compound	system	method	result
second transition state in the aqueous cleavage of the Si-Cl bond of SiCl2(OH)-Cl by water	3 further explicit waters, in pure water, associative path; at this point: H transfer	ωB97M-V/SMD//B3LYP-D4	Si-Cl Wiberg bond order (bond to the leaving group) 0.56; intrinsic atomic orbital charge on the central Si 1.49 e; intrinsic atomic orbital charge on the leaving Cl -0.55 e
second intermediate in the aqueous cleavage of the Si-Cl bond of SiCl3-Cl by water	3 further explicit waters, in pure water, associative path; at this point: adduct	ωB97M-V/SMD//B3LYP-D4	Si-Cl Wiberg bond order (bond to the leaving group) 0.43; intrinsic atomic orbital charge on the central Si 1.31 e; intrinsic atomic orbital charge on the leaving Cl -0.58 e; Si-O Wiberg bond order (new bond) 0.72
first intermediate in the aqueous cleavage of the Si-Cl bond of SiCl2(OH)-Cl by acid hydrolysis with H3O⁺	3 further explicit waters, etchant at 1 mol/L, associative path; at this point: adduct	ωB97M-V/SMD//B3LYP-D4	Si-Cl Wiberg bond order (bond to the leaving group) 0.82; intrinsic atomic orbital charge on the central Si 1.42 e; intrinsic atomic orbital charge on the leaving Cl -0.36 e